DFT results

| formula | symmetry | case | method | remark | result |
|---|---|---|---|---|---|
| TaAu5 | Amm2 | (010) surface, 4.2 Å film | HSEsol | - | calculated energy band gap 0.00 eV |
| V$_{4}$AlSe$_{8}$ | F-43m | tin dopant on a vanadium site, 1 of 8 replaced | hybrid DFT (HSE06) | doubtful: it includes the strain energy of another functional's geometry | substitution energy -0.02 eV |
| Pt$_{2}$Co$_{4}$NiAl$_{7}$ | Pm | - | TPSS | doubtful: it includes the strain energy of another functional's geometry | energy of mixing ΔE$_{mix}$ (reference states: Pt$_{2}$Ni$_{5}$Al$_{7}$ and Pt$_{2}$Co$_{5}$Al$_{7}$, both in space group P2/m) 2.042 meV/atom |
| BaAg$_{4}$Sb$_{2}$(100) | P4$_{2}$/mnm | 12.7-Å-thick slab | MS-B86bl | doubtful: it includes the strain energy of another functional's geometry | surface energy per unit area 0.43 J m-2 |
| HfFe$_{5}$ | F-43m | - | rVV10 | doubtful: it includes the strain energy of another functional's geometry | formation energy from the elements -0.16 eV per atom |
| MnFe$_{2}$CuTe$_{4}$ | P-42m | - | AM05 | not the ground state | density of states N(E) averaged over approximately E$_{F}$ ± 0.4 eV 0.952 states/eV per atom; spin polarisation in the vicinity of the Fermi level -27.58 %; largest atomic spin magnetic moment 2.389 μ_B |
| RhAu$_{7}$ | Fm-3m | silver dopant on a gold site (next to 12 Au), 1 of 28 replaced | DFT (PBEsol) | - | density of states N(E) averaged over approximately E$_{F}$ ± 0.4 eV 0.574 states/eV per atom |
| Al$_{2}$Si$_{2}$TeSe | P2/m | - | rev-vdW-DF2 | - | average volume per atom 25.5 Å^3/atom |